Simulation summary

monoclinic HfO2 (P21/c), Fe on Hf's site, net spin 6 μB at charge +2 and 5 μB at charge +1
functional: r2SCAN
remark: the same atoms are lower as another defect; the spin is unsure; one charge would lose its carrier to a band; from an extrapolated curve; such values missed their lab check
relaxation energy (charge +2, from the geometry of charge +1): 0.53 eV
Huang Rhys factor (charge +2, from the geometry of charge +1): 15